Task: estimate the r2SCAN shifted to the HSE06 gap result for Ca2AuN (R3m).
Answer: calculated excess of the optical onset over the energy gap 0.18 eV, photon energy hν at the 10 per micron onset of direct absorption 1.54 eV, α_direct at λ = 589 nm 37 per μm and ideal solar conversion efficiency of a 0.5 micron thick PV cell without phonon-assisted absorption 26.5 %

Task: estimate the DFT-r2SCAN result for the La-Pd-Pt compound La6Pd5Pt (Immm).
Answer: real part of the dielectric constant at a wavelength of 633 nm 5.2 and ε2 at 633 nm 18

Q: What does r2SCAN+rVV10 give for strontium lanthanum indium nitride (SrLa2InN) (P4/mmm)?
A: The elastic constant C11 is 121 GPa, the elastic constant C12 is 45.4 GPa, the elastic constant C13 is 30.7 GPa, the elastic constant C33 is 107 GPa, the elastic constant C44 is 40.7 GPa and the elastic constant C66 is 46.3 GPa.

Q: What does DFT-r2SCAN give for the Zr-Cu-In compound ZrCuIn (P63mc)?
A: The 5p-projected electron count per In site in the occupied bands is 2.7 and the band center ε_5p − EF of occupied In states is -2.29 eV.

Q: What does DFT-r2SCAN give for CuIn2 (Fm-3m)?
A: The average atomic basin volume of copper from Bader analysis is 16.7 Å³ and the average atomic basin volume of indium from Bader analysis is 22.8 Å³.

Task: estimate the DFT-r2SCAN result for the Fe-Pt-Au compound FePtAu2 (P4mm).
Answer: 3d-projected electron count per Fe site in the occupied bands 6.5, band center ε_3d − EF of occupied Fe states -3.41 eV, 5d-projected electron count per Pt site in the occupied bands 9.1, band center ε_5d − EF of occupied Pt states -3.35 eV, 5d-projected electron count per Au site in the occupied bands 9.7 and band center ε_5d − EF of occupied Au states -4.57 eV

Task: estimate the DFT-r2SCAN result for the Nd-Ni-Al compound Nd2Ni2Al (Immm).
Answer: (ρλ)_max (worst transport axis) 16.7 ×10⁻¹⁶ Ω m²

Q: What does DFT-r2SCAN give for the Ti-V-Ga compound TiV4Ga (Cmmm)?
A: The real part of the dielectric constant at a wavelength of 633 nm is 1.5 and the ε2 at 633 nm is 22.

Q: What does DFT-r2SCAN give for the Ni-Ir-Zn compound Ni3Ir2Zn2 (C2/m)?
A: The elastic constant C11 is 304 GPa, the elastic constant C12 is 155 GPa, the elastic constant C13 is 125 GPa, the elastic constant C22 is 277 GPa, the elastic constant C23 is 179 GPa and the elastic constant C33 is 328 GPa.

Task: estimate the r2SCAN+rVV10 result for barium lanthanum chloride (BaLaCl4) (C2/c).
Answer: ε2^inter(3 eV) 0.66 and ε2^inter(5 eV) 0.16

Q: What does DFT-r2SCAN give for CuZnP4O12 (C2/c)?
A: The c-axis electron effective mass is 14 m0 and the conduction-band effective mass along b is 30 m0.

Q: What does DFT-r2SCAN give for Ba3CdTe2O9 (P-3m1)?
A: The λ_dip (reflectance) is 580 nm and the dip reflectivity R_dip is 8 %.

Q: What does r2SCAN+rVV10 give for Ba3PoSe2 (P-3m1)?
A: The formation enthalpy is -2.20 eV atom⁻¹.

Q: What does r2SCAN+rVV10 give for Tl6Br3ClF2 (C2/m)?
A: The E_hull is 63 meV/atom, the atomization energy per atom is 3.05 eV atom⁻¹, the mass per unit volume is 7.29 g/cm^3 and the energy of formation including the spin-orbit interaction is -1.160 eV atom⁻¹.

Q: What does DFT-r2SCAN give for the Cr-Pt-Ga compound CrPt9Ga2 (P4/mmm)?
A: The logarithmic derivative of the magnetic moment with respect to volume is 1.04 and the bulk modulus B is 238 GPa.

Q: What does r2SCAN+rVV10 give for cesium protactinium iodide (Cs2PaI6) (Fm-3m)?
A: The 5p-projected electron count per Cs site in the occupied bands is 6.0, the occupied Cs 5p band center relative to the valence band maximum is -8.94 eV, the 6d-projected electron count per Pa site in the occupied bands is 2.5, the 5f-projected electron count per Pa site in the occupied bands is 1.9, the occupied Pa 5f band center relative to the valence band maximum is -0.97 eV and the 5p-projected electron count per I site in the occupied bands is 5.3.

Q: What does DFT-r2SCAN give for EuOsIrSi2 (I-4m2)?
A: The nearest-neighbour bond length d(Ir–Si) is 2.39 Å, the nearest-neighbour bond length d(Os–Si) is 2.39 Å and the nearest-neighbour bond length d(Eu–Si) is 3.22 Å.

Task: estimate the DFT-r2SCAN result for zirconium bismuth telluride (Zr3Bi2Te) (Cmcm).
Answer: Zr 4d PDOS at EF (states/eV/Zr atom) 0.25, Bi 6s PDOS at EF (states/eV/Bi atom) 0.005, Bi 6p PDOS at EF (states/eV/Bi atom) 0.057, Te 5s PDOS at EF (states/eV/Te atom) 0.002 and Te 5p PDOS at EF (states/eV/Te atom) 0.027

Q: What does DFT-r2SCAN give for lanthanum palladium platinum boride (LaPdPt3B) (P6/mmm) (remark: metallic, and in good metals electrons carry most of the heat)?
A: The B/G is 2.58, the longitudinal sound velocity vL is 4.37 km/s, the shear-wave speed cs is 2.21 km/s, the average sound velocity is 2.48 km/s, the TD is 288 K and the amorphous limit of the lattice thermal conductivity is 0.75 W m⁻¹ K⁻¹.

Q: What does DFT-r2SCAN give for CaYIr2Al (Imm2)?
A: The Ca-site Vzz is -3.31 ×10²¹ V/m², the electric field gradient asymmetry η at the calcium nucleus is 0.20, the magnitude of e²qQ/h at the Ca site is 3.27 MHz, the highest pure quadrupole resonance frequency of calcium is 0.697 MHz, the Y-site Vzz is -8.10 ×10²¹ V/m² and the electric field gradient asymmetry η at the yttrium nucleus is 0.65.

Task: estimate the DFT-r2SCAN result for nickel gallium germanide (Ni6GaGe) (P4/mmm).
Answer: saturation magnetic polarisation Js 0.17 T and Fermi-level spin polarization -75 %

Q: What does DFT-r2SCAN give for lanthanum gold nitride (La6Au3N2) (I4/mmm)?
A: The (ρλ)_max (worst transport axis) is 140 ×10⁻¹⁶ Ω m².

Task: estimate the r2SCAN+rVV10 shifted to the HSE06 gap result for C12H11IO (P-1).
Answer: n(589 nm, E nearly ⊥ ac) 1.77, index of refraction at 589 nm for light polarized 37° from the c-axis 1.83 and RI at 589 nm (vibration direction 36° from a) 1.92

Task: estimate the DFT-r2SCAN result for the Ce-Rh-Ga compound Ce2Rh2Ga (C2/c).
Answer: elastic constant C46 4.3 GPa

Q: What does DFT-r2SCAN give for titanium iridium germanide (Ti3Ir2Ge3) (P-62m)?
A: The ⟨q_Bader⟩(Ti) is 1.43 e, the ⟨q_Bader⟩(Ir) is -1.40 e and the ⟨q_Bader⟩(Ge) is -0.50 e.

Q: What does DFT-r2SCAN give for the Co-Ni-Pt compound Co4NiPt (Pmmm)?
A: The saturation magnetic polarisation Js is 1.46 T and the Fermi-level spin polarization is -71 %.

Q: What does r2SCAN+U give for sodium barium molybdenum fluoride (NaBaMoF6) (P312)?
A: The ⟨q_Bader⟩(Na) is 0.90 e, the ⟨q_Bader⟩(Ba) is 1.77 e, the ⟨q_Bader⟩(Mo) is 2.16 e and the ⟨q_Bader⟩(F) is -0.80 e.

Task: estimate the DFT-r2SCAN result for the Ba-Ag-Ga compound Ba2Ag2Ga3 (C2/m).
Answer: hyperbolic window width 0.00 eV and mean interband ε″ (800–2500 nm) 33

Task: estimate the r2SCAN+rVV10 result for the 155Gd Mössbauer spectrum of BaGdAuSe2S (Cmcm).
Answer: δ(Gd) relative to the SmPd3 source 0.59 mm/s, eQV_zz(Gd) 2.13 mm/s, Gd-site Vzz 4.85 ×10²¹ V/m² and electric field gradient asymmetry η at the gadolinium nucleus 0.73

Q: What does DFT-r2SCAN give for Sc2Fe2CP2 (C2/m)?
A: The 3p-projected electron count per P site in the occupied bands is 3.7 and the band center ε_3p − EF of occupied P states is -4.95 eV.

Q: What does r2SCAN+rVV10 give for Cs2LiSbCl6 (Fm-3m)?
A: The volume is 28.2 Å³ per atom.

Task: estimate the DFT-r2SCAN result for the Sc-Mn-Fe compound ScMnFe4 (F-43m).
Answer: ε2^inter(0.5 eV) 50, ε2^inter(0.75 eV) 51, ε2^inter(1 eV) 43, ε2^inter(1.25 eV) 31, ε2^inter(1.5 eV) 23 and ε2^inter(2 eV) 22